With r2SCAN+U, we obtain for LiMo3O8Sc (P3m1, No. 156) a ρ of 5.52 g/cm3. In experiments on it, the density is 5.51 g/cm³ (powder).